r²SCAN+rVV10 predicts that the reaction HfCp(NMe2)3 → C11H22HfN3* + H* (by C-H scission; HfCp(NMe2)3 = (cyclopentadienyl)tris(dimethylamido)hafnium) at a full inhibitor layer of isopropanol (bound by iPrOH → C3H7O* + ½ H2; 3.8 per nm²), less one molecule per cell, on clean Ru(0001) (simulation cell cross-section 1.57 nm²) (remark: not checked against measurements; the inhibitors move aside, over an unknown barrier) has an adsorbed-product state energy with respect to the isolated reactants of -1.65 eV.